DFT results

Ru-rich APB on (2 1 0) with R = 1/2[1 -1 1] in CsCl-type RuAl; r²SCAN (remark: not checked against measurements); E_APB with the Al chemical potential fixed at its elemental value 1.703 J/m^2
antiphase boundary on (0 0 1) with displacement vector 1/2[1 0 0] in fluorite AuAl2; r²SCAN (remark: not checked against measurements); anti-phase boundary energy (APBE) 0.705 J/m^2
Al-rich APB on (1 1 1) with R = 1/2[1 -1 1] in CsCl-type NiAl; r²SCAN (remark: not checked against measurements); E_APB with the Al chemical potential fixed at its elemental value 0.290 J/m^2